{"compound": "an N vacancy in a stack of amorphous ZrO2 between TiN(001) electrodes", "system": "4.2 Å inside the electrode from interface 1, at a site bonded to 6 Ti, 8.6×10¹³ per cm²", "method": "DFT-r2SCAN", "remark": "one site in one model", "minimum Ti-Ti distance across the vacant site [Å]": 3.06}
{"compound": "an N vacancy in a stack of monoclinic HfO2(001) between TiN(111) electrodes", "system": "3.5 Å inside the electrode from interface 1, at a site bonded to 6 Ti, 6.3×10¹³ per cm²", "method": "DFT-r2SCAN", "remark": "one site in one model", "minimum Ti-Ti distance across the vacant site [Å]": 3.03}